First-principles data

the gas-phase reaction e + GeCl3(OSiH3) → SiH3O⁺ + GeCl3⁻ + e (ion-pair formation, rearranged cation) was studied in ωB97M-V//ωB97X-D3(BJ) (remark: not checked against measurements), where its thermochemical threshold energy at 0 K equals 6.54 eV.
Within r2SCAN, the oxygen self-interstitial next to the oxygen self-interstitial in monoclinic zirconium oxide (charge +2) (remark: such values missed their lab check, which had only other elements) is found to have an initial-state Zr 3d binding-energy shift from the perfect crystal (mean over 2 atoms 2.2 Å from the defect's centre) of 0.65 eV, an initial-state Zr 3d binding-energy shift from the perfect crystal (one atom 3.6 Å from the defect's centre) of 0.57 eV and an initial-state Zr 3d binding-energy shift from the perfect crystal (one atom 3.9 Å from the defect's centre) of 0.39 eV.
Within r2SCAN+rVV10, wurtzite Al0.67Sc0.33N with Ga on 8.33% of the cation sites ((0001) film at -2% biaxial strain, one quasi-random Al28Sc16Ga4N48 cell) is found to have a mean Born effective charge of N (perpendicular to c) of -2.76 e and a mean Born effective charge of N (along c) of -2.89 e.
alpha-hafnium diantimonide (r2SCAN structure, axes c < a < b) was studied in HSE06, where its mean Fermi velocity equals 4.73 ×10⁵ m/s.
P on Si's site in MnP-type NiSi (Pnma) was studied in PBEsol (remark: not checked against measurements), where its lowest principal value of the elastic dipole (positive if it expands the crystal) equals -0.7 eV, its middle principal value of the elastic dipole (positive if it expands the crystal) equals -0.2 eV and its highest principal value of the elastic dipole (positive if it expands the crystal) equals -0.1 eV.
An H atom (neighbours In at 1.84 Å (which has 6 O), In at 2.02 Å (6 O), In at 2.18 Å (5 O); nearest O at 2.36 and 2.38 Å) at interstitial H (charge -1; as H on metal; nearest metals In at 1.8 Å, In at 2.0 Å, In at 2.2 Å, In at 3.0 Å and In at 3.4 Å) in amorphous In2O3 was studied in LAK on r2SCAN geometries (remark: such values missed their lab check, which had only other elements; a learned potential made the glass; usually not the lowest form at this charge; includes a lasting rearrangement of the glass), where its quadrupole coupling C_Q of ²H equals 0.048 MHz and its field-gradient asymmetry η equals 0.82.
Within harmonic transition-state theory on r2SCAN+rVV10//rev-vdW-DF2, the reaction TiF4* + Si* → TiF3* + SiF* on Si-terminated C54-TiSi2(111) precovered with 8.8 Si per nm² (1.36 nm² cell) (remark: the same calculation in rev-vdW-DF2 missed its lab check on clean surfaces' barriers; the barrier may be too low, as DFT didn't follow the whole path; DFT didn't follow the whole path) is found to have a log10 of the forward rate constant in s⁻¹ (200 °C, per site at unit coverages) of 9.2, a log10 of the forward rate constant in s⁻¹ (300 °C, per site at unit coverages) of 9.7, a log10 of the forward rate constant in s⁻¹ (400 °C, per site at unit coverages) of 10.1 and a log10 of the backward rate constant in s⁻¹ (300 °C, per site at unit coverages) of 7.3.
Within PW6B95-D3(BJ)//ωB97X-D3(BJ), the product complex for the gas-phase ligand-exchange reaction NbF5 + AlCl3 → NbClF4 + AlCl2F (singlet) (remark: not checked against measurements) is found to have an enthalpy at 298 K relative to the separated reactants of -138.0 kJ/mol.
A freestanding (101) thin film (t = 0.59 nm) of molybdenum disilicide (No. 139) (6 atomic layers, both faces Si-terminated and cut 0.99 Å above the next Mo layer, with 7.4 Cl atoms/nm² adsorbed in an ordered layer on the top face) was studied in PBEsol on rescaled r2SCAN geometries (remark: this method missed its lab check on elements' work functions), where its work function (mean of the top and bottom faces) equals 4.69 eV.
A germanium substitutional on nitrogen in hexagonal gallium(III) nitride (charge 0, spin 1/2, about C1 symmetry, nucleus: Ga with 3 N at 1.93 to 1.96 Å and 1 Ge at 2.26 Å, 2.26 Å from the atom with the most spin) was studied in DD-PBE0 on HSE06 geometries (remark: the isotropic part lacks core polarization), where its isotropic ⁶⁹Ga hyperfine coupling a equals 28.9 MHz and its axial ⁶⁹Ga hyperfine coupling b (A∥ = a + 2b) equals 15.3 MHz.
An O atom (bonded to 4 In; 2.27 Å from the defect) at interstitial H (charge -1; as a hydroxyl; nearest metals In at 2.4 Å, In at 2.5 Å, In at 2.5 Å, In at 2.6 Å and In at 3.1 Å) in non-crystalline In–Ga–Zn oxide with [In]:[Ga]:[Zn] = 10:1:1 was studied in LAK on r2SCAN geometries (remark: such values missed their lab check; a learned potential made the glass; it may ionize in a larger cell; metals trap two of the electrons, and in HSE06 such forms are almost never as stable as charge +1; includes a lasting rearrangement of the glass), where its quadrupole coupling C_Q of ¹⁷O equals 1.94 MHz.
Within B2GP-PLYP-D3(BJ)//ωB97X-D3(BJ), electron-impact ion-pair formation from gas-phase W(C6H6)(CO)3 producing W(CO)3⁻ and C6H6⁺ (remark: not checked against measurements) is found to have a thermochemical threshold energy at 0 K of 10.84 eV.
Within ωB97M-V//ωB97X-D3(BJ), the gas-phase dissociative electron attachment e⁻ + NEtMe2 → NEtMe⁻ + CH3 (parent molecule: ethyldimethylamine) (remark: not checked against measurements) is found to have a thermochemical threshold energy at 0 K of 2.67 eV.
The reaction GeH4(g) → GeH3* + H* (dissociative adsorption) at two neighbouring atoms of a step's edge (bare Si and bare Si) on otherwise H-covered 4H-SiC(000-1) with bilayer steps (2.62 nm² cell) was studied in transition-state theory on rev-vdW-DF2//r2SCAN+rVV10 (remark: r2SCAN+rVV10 missed its lab check on barriers; a barrierless path may exist; a spin crossing wasn't calculated; a structure isn't fully relaxed; its electronic state is in doubt), where its log10 of the rate of crossing the barrier in s⁻¹ (from the gas at 1 Torr, per free site, 1100 °C) equals 4.3, its log10 of the rate of crossing the barrier in s⁻¹ (from the gas at 1 Torr, per free site, 1350 °C) equals 4.2 and its log10 of the rate of crossing the barrier in s⁻¹ (from the gas at 1 Torr, per free site, 1600 °C) equals 4.2.
Within RPBE + Boltzmann transport, Pd5ZnP (P4/mmm) (remark: the same calculation in r2SCAN missed its lab check) is found to have a phonon-limited resistivity at 373 K (along a) of 19.1 μΩ cm, a phonon-limited resistivity at 373 K (along c) of 16.1 μΩ cm and a phonon-limited resistivity at 373 K (averaged over directions) of 18.0 μΩ cm.
gaseous NHCl2 (name: dichloroamine) was studied in r2SCAN-D4//ωB97X-D3(BJ) (remark: this method's mean absolute error is over its lab check's limit), where its vertical ionization energy equals 10.03 eV.
the exchange reaction TiCl4(g) + BH3(g) → TiHCl3(g) + BH2Cl(g) was studied in collision-limit rate theory on r2SCAN-D4//ωB97X-D3(BJ) (remark: not checked against measurements; no saddle was found, and the real rate may be far lower), where its log10 of an upper bound on the rate constant in cm³ molecule⁻¹ s⁻¹ (100 °C, high-pressure limit) equals -19.5, its log10 of an upper bound on the rate constant in cm³ molecule⁻¹ s⁻¹ (200 °C, high-pressure limit) equals -17.0, its log10 of an upper bound on the rate constant in cm³ molecule⁻¹ s⁻¹ (300 °C, high-pressure limit) equals -15.3 and its log10 of an upper bound on the rate constant in cm³ molecule⁻¹ s⁻¹ (400 °C, high-pressure limit) equals -14.2.
Within r2SCAN + Kubo-Greenwood on PBEsol geometries, a random distribution of O on the N sublattice of hafnium mononitride (No. 225) (2.9 per 100 lattice sites, or 6% of the N sites, atoms at rest, averaged over directions) (remark: not checked against measurements) is found to have a residual resistivity of 9.1 μΩ cm and a residual resistivity per defect concentration of 3.2 μΩ cm per % of sites.
Within r2SCAN+rVV10, the reaction O-H* + Hf(NMe2)4 → O-Hf(NMe2)3* + HNMe2 (Hf(NMe2)4 = tetrakis(dimethylamido)hafnium) at a full inhibitor layer of acetylacetone (enol) (bound by Hacac + OH* → C5H7O2* + H2O; 3.6 per nm²), less one molecule per cell, on amorphous Al2O3 with 7.2 OH per nm² (1.11 nm² cell) (remark: an unconfirmed saddle; one patch of a glass that a learned potential made; the slab has a lower form) is found to have a reacting H-N distance at the transition state of 1.24 Å, a reacting Hf-O distance at the transition state of 2.26 Å, a reacting O-H distance at the transition state of 1.23 Å and a reacting Hf-N distance at the transition state of 2.22 Å.
polar orthorhombic (Pca21) HfO2 with Al on 6.25% of the cation sites and Nb on 6.25% of the cation sites ((001) film at -2% biaxial strain, one quasi-random Hf28Al2Nb2O64 cell, single domain, axis 1 the long one and 3 along the polarization as counted from fluorite) was studied in PBEsol (remark: not checked against measurements), where its elastic constant C11 equals 433 GPa, its elastic constant C22 equals 395 GPa, its elastic constant C33 equals 405 GPa, its elastic constant C23 equals 149 GPa, its elastic constant C13 equals 131 GPa and its elastic constant C12 equals 186 GPa.
a two-atom system of uncharged P and Nb in free space (lowest electronic state found, the interaction energy over the bare nuclei's repulsion) was studied in scalar-relativistic r2SCAN (remark: not checked against measurements), where its screening function (1.8 Å apart) equals -0.000313 and its screening function (2 Å apart) equals -0.000798.
the Ge-Si bond-breaking step in wet etching of SiGe (modeled by the Ge(GeH3)2(OH)-SiH3 cluster) by liquid water (3 further explicit waters, in pure water, direct path with no adduct) was studied in B3LYP-D4/C-PCM (remark: this method missed its lab check; ωB97M-V's barriers for Ge and SiGe are far above those from measured etch rates), where its Gibbs energy rise at 25 °C (between the two points that set ωB97M-V's barrier) equals 172.1 kJ/mol.
Within transition-state theory on r2SCAN+rVV10, tricarbonyl(trimethylenemethane)ruthenium adsorbed on a full inhibitor layer of acetic acid (bound by AcOH + OH* → C2H3O2* + H2O; 4.1 per nm²), less one molecule per cell, on a-TiO2 slab with 4.1 surface OH per nm² (1.46 nm² cell, gas at 10 Pa) (remark: not checked against measurements; one patch of a glass that a learned potential made; with estimated vibrations) is found to have a log10 of the equilibrium fractional coverage by the intact molecule, ignoring reactions (250 °C) of -6.8.
Within r2SCAN-D4//ωB97X-D3(BJ), the gas-phase dissociative ionization e⁻ + nBu → CH3CH2CH2CH + H⁺ + 2 e⁻ (parent molecule: butyl radical) (remark: not checked against measurements; a ground state's spin is unsure) is found to have a thermochemical threshold energy at 0 K of 18.06 eV.